Calculated properties

formula  space group  system  theory  remark  result
clean a-InGaZnO4 slab  -  surface O atom (bonded to Zn, and to Ta of the adsorbate; 0.3 Å below the adsorbate-free surface's top heavy atom) beside the adsorbed product of the step Ta(NMe2)5 → Ta(NMe2)4* + NMe2*, surface concentration Γ = 0.86 nm⁻²  HSE06 ΔSCF on r²SCAN+rVV10 geometries  its lab check passed, but had no case like this; one small patch, and a learned potential made the glass; the product may have lower forms  binding energy Eb of the oxygen 1s level with respect to the vacuum level of the surface without adsorbates (calibrated to one measured line) 535.69 eV; O 1s BE shift from the substrate signal -0.36 eV
isolated slab with 2 metal-atom layers built from bulk ferroelectric Pca21 HfO2 in the (001) orientation  -  polar axis along c, clean surfaces, labeled by the as-cut polarization  r²SCAN on r²SCAN+rVV10 geometries  not checked against measurements  bulk energy difference ΔE, parent phase minus monoclinic (P21/c) phase 61.7 meV per cation
Si  Fd-3m  primary Si recoil, one simulation of a primary knock-on atom with 4 bonds to silicon, 0 K cell of 144 atoms, launched with 15.7 eV roughly 3° off [100] and 52° from head-on toward a bonded neighbor, launch line passing 1.9 Å from the silicon atom 1.4 Å ahead  DFT-r2SCAN  not checked against measurements  trajectory maximum of E_pot − E_pot(perfect crystal) 14.18 eV
4H-SiC(0001) with a monolayer of H (one on each outermost Si atom)  -  etch step (*C)3SiH + CH3(g) → (*C)3Si• + CH4(g) (CH3• taking H), supercell cross-section 0.98 nm²  HSE06-D3(BJ)//r²SCAN+rVV10 with a ωB97M-V cluster correction  not checked against measurements; on the hexagonally stacked one of this polytype's two terraces  adsorption energy E_ads before reaction (negative = exothermic) -0.11 eV; E_rxn (non-interacting products minus non-interacting reactants) -0.63 eV; adsorbed product complex energy with respect to the isolated reactants -0.73 eV; desorption energy E_des of the volatile product 0.10 eV
dissociation step *CF2CO → *CF2 + *CO on the (211) facet of Ir  -  -  rev-vdW-DF2  -  TS bond distance of the cleaving C–C bond 1.80 angstrom; TS imaginary mode frequency with a frozen slab (absolute value) 520 cm^-1; q_Bader(ads) at the TS -0.34 e; ZPE difference between transition state and initial state -0.06 eV
gallium phosphide (GaP)  -  point defect Sb_Ga  DD-RSH-CAM  a charge may not be stable  lower limit of the stable charge states -1 e
detachment of N(CH3)2 from the Mo adatom of Mo(N(CH3)2)* on Mo(111), with N(CH3)2 remaining on the surface  -  -  harmonic transition-state theory on r²SCAN+rVV10//rev-vdW-DF2  the same calculation in rev-vdW-DF2 missed its lab check on barriers  log10 of the rate constant of the forward reaction in s⁻¹ at 200 °C 1.8; log10 of the rate constant of the forward reaction in s⁻¹ at 300 °C 3.7; log10 of the rate constant of the forward reaction in s⁻¹ at 400 °C 5.1; log10(k_rev/s⁻¹) at 300 °C, per site at unit coverages 5.2
(0001)-oriented β-Si3N4 with surface concentrations of 6.0 × 10¹⁴ OH/cm² and 6.0 × 10¹⁴ NH/cm²  -  N atom (in C6H18HfN3; bonded to 2 C and Hf; one of 3 alike) of the adsorbed product of the step O-H* + Hf(NMe2)4 → O-Hf(NMe2)3* + HNMe2, surface concentration Γ = 0.67 nm⁻²  r²SCAN on r²SCAN+rVV10 geometries  the surface is metastable, as it has a lower form; the product may have lower forms  ground-state QTAIM charge of N -1.31 e; final-state partial charge on N from Bader analysis, including the charge of the core hole -1.20 e; adsorbate Bader electron gain in the core-hole state (overstates charge transfer) 0.10; difference between the highest and lowest initial-state N 1s shifts of like atoms 0.07 eV
Ru(0001) (clean surface)  -  reaction HfCl4 → HfCl4* (between the inhibitors) at a full inhibitor layer of butanal (bound by butanal → C4H7O* + ½ H2; 3.8 per nm²), simulation cell cross-section 1.57 nm²  optB88-vdW//r²SCAN+rVV10  not checked against measurements; the inhibitors move aside, over an unknown barrier; the top may be a constrained point on the way into the layer  ΔE‡ relative to the separated reactants -0.56 eV; transition-state energy relative to the adsorbed state 0.04 eV
freestanding (100)-oriented nonpolar Pbcn ZrO2 thin film with a thickness of 6 cation layers  -  orientation given for a 5.0 × 5.6 × 5.2 Å bulk cell, each surface carrying 1 adsorbed H2O per 29 Å²  r²SCAN on r²SCAN+rVV10 geometries  the same calculation in r2SCAN+rVV10 missed its lab check; the Pbcn crystal isn't quite a minimum  surface energy (mean of both faces, relative to the crystal and free H2O at 0 K) 0.84 J/m2; ΔE_ads per H2O vs. the bare slab (exothermic if negative) -2.225 eV
ZnS  F-43m  coherent twin boundary on (111), a rotation twin, with 2×10²⁰ free holes per cm³  LDA on r²SCAN geometries  not checked against measurements  planar fault energy 7.8 mJ/m²
amorphous InGaZnO_x (In/Ga/Zn molar ratio 2/1/3)  -  O atom (bonded to 1 Ga and 3 Zn; 3.42 Å from the defect) at an O vacancy (charge 0; the missing O was bonded to 1 In and 2 Zn; nearest metals In at 1.2 Å, Zn at 2.3 Å, Zn at 2.4 Å, In at 3.0 Å and Zn at 3.1 Å)  DFT-r2SCAN  such values missed their lab check; a learned potential made the glass; includes a lasting rearrangement of the glass  ¹⁷O QCC (C_Q) 3.58 MHz; electric field gradient asymmetry parameter 0.46
a 3-atom Al cluster on graphene  -  lowest heaped or upright form  r²SCAN+rVV10  -  shortest intracluster Al–Al distance 2.50 angstrom; min. distance to a surface carbon atom 3.34 angstrom; overall charge state of the cluster from Bader charge analysis 0.07 e; total Hirshfeld spin moment of the cluster 0.8 Bohr magnetons; binding energy of the cluster to the surface, relative to the free cluster in the same frozen geometry (positive if bound) 0.37 eV
gas-phase dissociative ionization e⁻ + TaF5(py) → TaF5 + pyridine⁺ + 2 e⁻  -  py: pyridine  PBE0-D3(BJ)//ωB97X-D3(BJ)  not checked against measurements  thermodynamic threshold (T = 0 K) 10.33 eV
aluminum phosphide (AlP)  F-43m  N_P at the (111) intrinsic stacking fault, charge q = 0, vs. the same site in the bulk crystal  PBEsol on rescaled r²SCAN geometries (VASP)  not checked against measurements  E_site (hexagonal stacking, 0.4 Å from the fault midplane toward the anion face) -0.007 eV; relative energy of the site with local hexagonal stacking 2.8 Å from the fault midplane on the cation-face side -0.020 eV
Ge-doped antipolar orthorhombic Pbca ZrO2 with 9.38% of the cation sites occupied by Ge  -  fully relaxed, single Zr29Ge3O64 SQS  r²SCAN+rVV10  not checked against measurements; the polar phase is strongly distorted  relative energy (polar Pca2_1 phase = 0) 42.1 meV per formula unit
unsupported (010) nanosheet comprising 2 cationic layers of m-Hf0.5Zr0.5O2 (P21/c)  -  alternating Hf and Zr planes, bare surfaces  r²SCAN+rVV10  not checked against measurements; it may have no barrier to the lower form; only metastable  interplanar spacing of cation planes 1 and 2, indexed from the surface with the higher vacuum energy level 2.584 angstrom
S substituting for Sc at the coincidence interface of Al3Sc(111) with O-terminated α-quartz SiO2(0001)  -  one solute atom per 0.87 nm², matched at 3:4 surface cells, rotated by 30°, SiO2 strained by 1.7% and 1.7%  DFT-r2SCAN  this method missed its lab check; an idealized interface, with no sites tried inside the SiO2; the partner has distorted; a lower structure may exist; the conductor would break within itself first; the fracture surfaces are metastable; the bare oxygen-rich face may have a lower form  Δ(2γ_int) per solute atom in the Rice-Wang model, solute on the Al3Sc fracture surface (negative = embrittling) -0.27 eV; solute-induced change in the work of separation per unit area, with the solute left on the Al3Sc fracture surface -0.05 J/m2
polar dissociation of an isolated H2NO molecule to HNO⁺ and H⁻ by electron impact  -  -  r²SCAN-D4//ωB97X-D3(BJ)  not checked against measurements  thermodynamic threshold (T = 0 K) 12.25 eV
sinoite (Si2ON2)  -  point defect C_Si  r²SCAN with HSE06 band edges  an unsure finite-size correction  zero-phonon transition energy for hole capture by the q = -2 defect 5.12 eV; Franck–Condon relaxation energy on hole trapping by the -2 charge state 2.08 eV; mean phonon energy ħω for hole capture at q = -2 84 meV; lower-bound estimate of the Huang–Rhys parameter S for hole trapping in charge state -2 24.8; classical activation energy for non-radiative capture of a hole by the defect with charge -2 1.11 eV; luminescence band width at room temperature for capture of a hole by the defect with charge -2 1.02 eV
third transition state in the aqueous cleavage of the Si-O bond of Si(NH2)3-OSiH3 (a cluster model of silicon oxynitride) by acid hydrolysis with H3O⁺  -  3 further explicit waters, etchant at 1 mol/L, associative path; at this point: Si-O forms and 2 H transfers  ωB97M-V/SMD//B3LYP-D4  -  Wiberg bond index of the Si–O bond to the leaving group 0.61; intrinsic atomic orbital (IAO) charge on the Si center 1.76 e; partial charge on the leaving oxygen from intrinsic atomic orbital analysis -1.03 e; WBI of the forming Si–O bond 0.37
a-Al2O3 with an OH site density of 7.2 sites/nm²  -  reaction O-H* + Ru(dmbd)(CO)3 → O-Ru(CO)3(dmbd·H)* (Ru(dmbd)(CO)3 = tricarbonyl(2,3-dimethylbutadiene)ruthenium), simulation cell cross-section 1.11 nm²  HSE06-D3(BJ)//r²SCAN+rVV10  r2SCAN+rVV10 missed its lab check on barriers; a lower path may exist; one patch of a glass that a learned potential made; the slab has a lower form  transition-state energy relative to the adsorbed state 1.31 eV; ΔE‡ relative to the separated reactants 0.27 eV
substitutional Ni on the Al sublattice at the Σ9 (221)/[1-10] STGB in CsCl-type NiAl  -  on an Al site 2.3 Å from the boundary plane, one antisite atom per 0.74 nm²  DFT-r2SCAN  not checked against measurements  segregation energy relative to a substitutional site in bulk NiAl (negative = favorable segregation) -0.10 eV
dissociation step *CH2NH2 → *CH2 + *NH2 on the (111) facet of Al3Sc terminated by both Al and Sc  -  -  RPBE//rev-vdW-DF2  -  activation energy from the adsorbed reactant 1.22 eV